Computed values

the reaction 2 Ta(CH3)3Cl2(g) + 26/7 [AlH(CH3)2]2(g) → Ta2Al(s) + 17/7 Al(CH3)3(g) + 43/14 Al(CH3)2Cl(g) + 13/14 AlH(CH3)Cl(g) + 13/2 CH4(g) was studied in ωB97M(2) with measured sublimation enthalpies and rev-vdW-DF2's formation energy of the solid (remark: the same calculation in ωB97M-V missed its lab check), where its reaction enthalpy at 298 K equals -4.67 eV.